Simulation summary

Zr6C5 in C2/m, neutral C vacancy (site 1 of 3), 33-atom cell, C-rich by PET-MAD-S 1.6 (machine-learned potential) -> energy of formation 2.6 eV
C3Ta2Y2 in P-1, neutral missing carbon atom (next to 3 Ta and 3 Y), 35-atom cell, from the pure elements by DFT (r2SCAN) -> energy of formation 2.5 eV